Simulation summary

Ga$_3$AlP$_4$ (space group P$\bar{4}$3m), substitutional cerium impurity at the gallium site (Ce$_{Ga}$), an ordered alloy, with the pure elements as reservoirs by rev-vdW-DF2 with HSE06 band edges (remark: not checked against measurements) -> E$_{form}$ (E$_F$ at midgap) 1.12 eV, most stable charge state with the Fermi level at midgap 0.00 e
gaseous ZnCl2(py), name: dichloro(pyridine)zinc by G0W0@ωB97X-D3(BJ)//ωB97X-D3(BJ) (remark: not checked against measurements) -> binding energy of occupied level 8 counted down from the HOMO, degenerate levels counted once 13.2 eV, binding energy of occupied level 9 counted down from the HOMO, degenerate levels counted once 14.2 eV, binding energy of occupied level 10 counted down from the HOMO, degenerate levels counted once 15.0 eV, binding energy of occupied level 11 counted down from the HOMO, degenerate levels counted once 15.5 eV, binding energy of occupied level 12 counted down from the HOMO, degenerate levels counted once 16.0 eV, binding energy of occupied level 13 counted down from the HOMO, degenerate levels counted once 17.1 eV
dissociation of adsorbed CH$_3$CH$_2$OH into adsorbed CH$_2$CH$_2$OH and H on PF$_3$-precovered Ir(111) (2.9 PF$_3$ per nm²), 1.03 nm² cell by RPBE//rev-vdW-DF2 -> E$_{TS}$ − E$_{IS}$, with the adsorbed reactant as initial state 1.07 eV, reverse activation energy relative to the separately adsorbed products 0.72 eV, transition-state destabilization relative to the clean surface, both energies referenced to the gas (positive = less stable) 0.11 eV
TaSi$_2$ (space group P6$_2$22), B at a vacancy trap on the Ta sublattice, B next to 4 Si, including the vacancy's formation, B taken from α-rhombohedral B, removed Ta referred to the pure element by r2SCAN (remark: not checked against measurements) -> solution energy without ZPE correction 4.27 eV
hydroxylated hexagonal La2O3(0001), with 10.0 OH per nm², surface O atom (bonded to 2 H and 2 La; donating 2 H bonds to O; 0.3 Å above the adsorbate-free surface's top heavy atom) beside reacted HCl (split into Cl (on La) and H (on O)), coverage 0.83 per nm² by PBEsol ΔSCF on r²SCAN+rVV10 geometries (remark: its lab check passed, but had no case like this; one of several forms of this termination; the surface is metastable, as it has a lower form; the substrate's O line converged slowly; other products may be lower; a little less sure, as it converged slowly) -> O 1s BE shift from the substrate signal 3.72 eV
Cl-covered Si(001)-2×1, band of the symmetric Si-Cl stretch of Cl bonded to Si (mixed with the Ge-Si stretch of Si bonded to three Cl and Ge; one mode per cell) at the reacting site after the step SiCl2(g) + Cl* → SiCl3* (at a surface Ge atom next to Si), 2.4 nm² cell by PBEsol (remark: not checked against measurements; the product may have lower forms; rough, from few k-points) -> IR intensity per cell summed over both in-plane directions 110 km/mol
reaction Ni(CH2CHCH2)(Cp)* → Ni(cyclo[CCHCHCHCH])(CH2CHCH2)* + H* on Ni-terminated δ-Ni2Si(100) (axes b < a < c) precovered with 2.9 N(CH3)2 per nm², 1.05 nm² cell by rev-vdW-DF2 (remark: this method missed its lab check on clean surfaces' barriers; the layer rearranges into a higher form than its reference, and a lower one may exist) -> E$_a$,app (from the gas-phase reactant) -0.40 eV
baddeleyite-type HfO$_2$, sulfur–vacancy defect pair (S$_{O}$–V$_{O}$), charge -1, spin 1/2, on the O site with 3 Hf at a mean 2.08 Å and the O site with 3 Hf at a mean 2.08 Å, about C1 symmetry, nucleus: Hf with 6 O at 2.03 to 2.30 Å and 1 S at 3.32 Å, 3.87 Å from the atom with the most spin by PBEsol on HSE06 geometries (remark: this charge is never the stable one) -> spin density integrated over the atom's Voronoi cell -0.003 electrons
SiO$_2$ on (001)-oriented Si$_{0.5}$Ge$_{0.5}$ strained to match the silicon lattice, O atom (bonded to 2 Si at 1.60 to 1.63 Å with an angle of 143°; 2.6 Å from the defect's centre; 1.3 Å into the Si0.5Ge0.5 from the interface) at interstitial H (charge +1; 1.8 Å into the Si0.5Ge0.5 from the interface) in a stack by r²SCAN ΔSCF on HSE06 geometries (remark: atoms' shifts narrowly missed their lab check; one small model of the interface; the alloy is an ordered stand-in; includes a wider rearrangement of the stack) -> O 1s BE shift vs. the same atom without the defect 0.81 eV
elementary step MoO$_2$Br$_2$* + * → MoOBr$_2$* + O* on Mo$_5$Si$_3$(110) with Si termination by harmonic transition-state theory on optB88-vdW//rev-vdW-DF2 (remark: the same calculation in rev-vdW-DF2 missed its lab check on barriers; it probably has a faster way to split) -> log10 k$_f$(200 °C) in s⁻¹ 9.1, log10 k$_f$(300 °C) in s⁻¹ 9.8, log10 k$_f$(400 °C) in s⁻¹ 10.3, log₁₀(k_−1/s⁻¹), reverse step, per site with θ = 1 for each reacting adsorbate, T = 300 °C 0.6, log10 of the reactive uptake coefficient per gas-surface collision at T = 300 °C 0.0
zinc blende GaAs (space group F$\bar{4}$3m), magnesium–oxygen defect pair (Mg$_{Ga}$–O$_{As}$), charge -2 by r2SCAN -> Ga Bader charge averaged over 2 atoms located 2.5 Å from the center of the defect 0.93 e, q$_{Bader}$(Ga) for one atom 2.8 Å from the defect center 0.19 e, q$_{Bader}$(As) for one atom 3.0 Å from the defect center -0.80 e, As Bader charge averaged over 2 atoms located 3.5 Å from the center of the defect -0.86 e, As Bader charge averaged over 2 atoms located 3.8 Å from the center of the defect -0.67 e, As Bader charge averaged over 2 atoms located 3.9 Å from the center of the defect -0.69 e
trigonal Te (space group P3$_1$21), carbon interstitial (C$_{i}$) by DD-RSH-CAM (remark: an unsure finite-size correction; a lower state may be missing; spin-orbit coupling matters here, and is left out; a charge may not be stable; this method missed its lab check) -> E$_{CBM}$ - E(+/0) 0.31 eV, E$_{CBM}$ - E(0/-) 0.18 eV
reaction Hf(N(CH3)2)4(NH2)* + H* → Hf(N(CH3)2)3(NH2)* + HN(CH3)2* on Hf/N-terminated HfN(100) by optB88-vdW//rev-vdW-DF2 (remark: this method puts whole depositions too far uphill) -> ΔE$_r$ (each adsorbed species calculated separately) 0.19 eV
TiN(100) with H in subsurface interstitial sites, 1.4 H atoms/nm², most stable site 2.15 to 4.3 Å deep by RPBE on rescaled rev-vdW-DF2 geometries (remark: the same calculation in rev-vdW-DF2 missed its lab check on pure metals; reference state: run without spin, though it may be magnetic) -> energy relative to the adsorbed state H* 2.03 eV
O interstitial at the SiO$_2$/Si$_{0.75}$Ge$_{0.25}$(001) interface (Si$_{0.75}$Ge$_{0.25}$ strained to Si), 1.7 Å into the Si0.75Ge0.25 from interface 1, bonded to 3 Si at charge +2, bonded to 2 Si at charge 0 by HISS (remark: one site in one model; a metastable level in HSE06; its rebonding leaves an atom further out short of a bond; the same calculation in HSE06 missed its lab check) -> ε(+2/+1) − E$_{VBM}$, Si$_{0.75}$Ge$_{0.25}$ 0.35 eV
association complex formed by WHF$_5$ and BH$_3$ in the gas phase before they exchange ligands to yield WH$_2$F$_4$ and BH$_2$F, singlet by ωB97M-V//ωB97X-D3(BJ) (remark: not checked against measurements) -> relative enthalpy at 298 K (vs. separated reactants) -101.1 kJ mol⁻¹
an O vacancy near the interface of amorphous Al2O3 on ZnO(11-20), 1.7 Å into the amorphous Al2O3 from interface 1, at a site bonded to 3 Al by HISS (remark: one site in one model; shallow levels aren't counted; a nearby site is lower; a lower state of another sort isn't counted; a lower structure may be missing) -> thermodynamically stable charge state for all Fermi levels in the ZnO gap 2 e
gas-phase reaction HfCpCl3 + Si(NH2)(OSiH3)3 → Hf(NHSi(OSiH3)3)CpCl2 + HCl, second reactant: a molecular model of an amino group on oxide; surface modeled: silicon oxynitride by ωB97X-D3(BJ) (remark: the new group bends back onto the metal, which a surface may not allow) -> Hf-N bond length in the first product (bond formed by the reaction) 2.08 Å, first-product Mayer bond order for the newly created Hf–N bond 0.95, Hf Hirshfeld charge (first product) 0.59 e
CH$_3$CHCH(ads) → CH$_3$CCH(ads) + H(ads) on Ti$_5$Si$_3$(0001) with mixed Si/Ti termination by rev-vdW-DF2 (remark: not checked against measurements; the program warned about an electronic state) -> ΔE$_r$ (each adsorbed species calculated separately) -1.97 eV
wurtzite GaN, zinc–zinc defect pair (Zn$_{Ga}$–Zn$_{Ga}$), charge 0, spin 1, about Cs symmetry, nucleus: Ga with 4 N at 1.93 to 1.94 Å, 1.93 Å from the atom with the most spin by PBEsol on HSE06 geometries (remark: probably depends on the cell's size; the isotropic part lacks core polarization) -> ⁶⁹Ga isotropic hyperfine coupling -36.4 MHz, ⁶⁹Ga anisotropic hyperfine parameter b (A∥ = a + 2b) 1.94 MHz
gas-phase abstraction Mo((CH3)3CN)2Cl2 + CH3 → Mo(CH3C(CH2)(CH3)N)((CH3)3CN)Cl2 + CH4 by ωB97X-D3(BJ) -> entropy change from separated reactants to the transition state on the doublet potential energy surface at 298 K and 1 bar -134.0 J/(mol K), ΔZPVE from the separated reactants to the doublet TS -3.0 kJ mol⁻¹
subsurface Cl_i beneath Al/Ru-terminated RuAl(110), 1.3 Cl atoms/nm², most stable site 2.15 to 4.3 Å deep by rev-vdW-DF2 (remark: this method missed its lab check on pure metals; metastable, as a structure with a displaced host atom lies lower) -> E$_{abs}$ of Cl (gas ref. HCl − 0.5 H$_2$, exothermic negative) 4.60 eV, energy relative to the adsorbed state Cl* 6.08 eV
the gas-phase ligand exchange Ni(acac)2 + SiH(CH3)3 → NiH(acac) + Si(CH3)3(OC(CH3)(CHC(CH3)(O))), acac: acetylacetonate by r²SCAN-D4//ωB97X-D3(BJ) (remark: not checked against measurements; the saddle lies below the separated products; a ground state's spin is unsure) -> 298 K activation enthalpy for the triplet channel measured from the separated-reactant asymptote 69.6 kJ mol⁻¹
α-cristobalite SiO$_2$(101), single-silanol coverage 4.9 OH/nm², one impact of a neutral 25 eV Ar atom, incident along the normal, on a line that passes 0.60 Å from H 0.1 Å above the top and 1.31 Å from O 0.3 Å below the top, slab at 0 K, depths below the host's highest atom, negative above it by r²SCAN molecular dynamics (remark: the total energy wasn't well conserved; one trajectory, not a mean) -> E$_{kin}$ of the slab at 1.2 fs 0.00 eV, E$_{kin}$ of the slab at 7.1 fs 0.00 eV, E$_{kin}$ of the slab at 13 fs 0.03 eV, E$_{kin}$ of the slab at 19 fs 1.09 eV, E$_{kin}$ of the slab at 22 fs 2.48 eV, E$_{kin}$ of the slab at 26 fs 4.66 eV
CH$_3$CHI adsorbed on Rh(111) precovered with 2.5 Me-amd per nm², 1.57 nm² cell, Me-amd: N,N'-dimethylacetamidinate by optB88-vdW//rev-vdW-DF2 (remark: the same calculation in rev-vdW-DF2 missed its lab check on clean surfaces) -> ΔE$_{form}$ with CH$_4$, HI and H$_2$ gases as the energy reference 1.22 eV
ZnS (space group P6$_3$mc), wurtzite structure, in shear on (0001) along [1-100], other stresses relaxed by r2SCAN -> elastic strain energy per atom at a shear strain of 21% 74.2 meV atom⁻¹, elastic strain energy per atom at a shear strain of 24.5% 97.9 meV atom⁻¹, elastic strain energy per atom at a shear strain of 28% 122.9 meV atom⁻¹, elastic strain energy per atom at a shear strain of 30.2% 138.6 meV atom⁻¹, elastic strain energy per atom at a shear strain of 31.5% 148.3 meV atom⁻¹, elastic strain energy per atom at a shear strain of 33.2% 160.4 meV atom⁻¹
aqueous cleavage of the Sn-O bond of Sn(OH)3-OZn(OH)(H2O)2 (a cluster model of an oxide of In, Ga, Zn or Sn, such as IGZO or ITO) by H2O2 (keeping its O-O bond), 3 further explicit waters, etchant at 1 mol/L, a path on which the metal first binds the new group by ωB97M-V/C-PCM//B3LYP-D4 (remark: this method missed its lab check; the metal has fewer neighbors than in many solids, so may react far more easily than its film; the metal may hold too few waters; ωB97M-V's barriers on metals are below measured ones; forms with a further bridge, which can be much lower, were left out) -> activation free energy at 25 °C (largest rise from the reactants or any earlier minimum) 48.6 kJ mol⁻¹, decadic logarithm of the Eyring–Polanyi rate per bond in s⁻¹ at 25 °C with etchant at 1 mol dm⁻³ 4.3
monoclinic ZrO$_2$ (space group P2$_1$/c), lanthanum–niobium defect pair (La$_{Zr}$–Nb$_{Zr}$), in its lowest form at each charge by HSE06 (remark: it may have changed its form; not checked against measurements) -> ΔE$_{form}$ (-2% biaxial strain, (001) plane, q = 0) 198 meV
Pt (132) (space group Fm$\bar{3}$m), unreconstructed, vicinal to (111) by LDA on rescaled PBEsol geometries (remark: not checked against measurements) -> WF 5.81 eV [measured: Pt (Fm-3m): work function 5.32 eV (Richardson plot, thermionic emission)]
amorphous In-Ga-Zn oxide (In:Ga:Zn = 2:1:3), Zn atom (with a share of the trapped electrons; neighbours O at 2.00, 2.06 and 2.16 Å; nearest metal Ga at 2.45 Å; 2.4 Å from the defect) at an O vacancy holding one H (charge -1; as H on metal; the missing O was bonded to 2 In and 2 Zn; nearest metals In at 2.2 Å, In at 2.3 Å, Zn at 2.4 Å, Ga at 2.9 Å and Zn at 3.0 Å) by r²SCAN ΔSCF (remark: not checked against measurements; a learned potential made the glass; it may ionize in a larger cell; metals trap two of the electrons, and in HSE06 such forms are almost never as stable as charge +1; without the cell's charged background, about 0.2 eV higher per unit of positive charge) -> Zn 2p chemical shift in binding energy, referenced to the average of all Zn sites in the defect-free film 0.02 eV
amorphous In-Ga-O with In:Ga = 1:1, O atom (bonded to 1 In and 2 Ga; to 2 In and 2 Ga without the defect; 2.97 Å from the defect) at an O vacancy (charge +2; the missing O was bonded to 1 In and 3 Ga; nearest metals Ga at 2.2 Å, Ga at 2.3 Å, Ga at 2.3 Å, In at 2.7 Å and Ga at 3.0 Å) by HSE06 on r²SCAN geometries (remark: such values missed their lab check; a learned potential made the glass) -> C_Q (e²qQ/h) of ¹⁷O 4.88 MHz
polar orthorhombic (Pca21) Hf$_{0.25}$Zr$_{0.75}$O$_2$ with Mg on 3.12% of the cation sites and compensating vacancies on 1.56% of the O sites, stress-free, one quasi-random Zr24Hf7MgO63 cell, uniform polarization reversal with the polar and spacer layers swapping roles by PBEsol (remark: not checked against measurements) -> transition-state energy for polarization switching, relative to the initial polar state 46.1 meV per formula unit, energy difference between the reversed and initial states at fixed dopant positions 18.7 meV per formula unit, spontaneous polarization P$_s$ (half the switched charge along c) 50.5 μC/cm2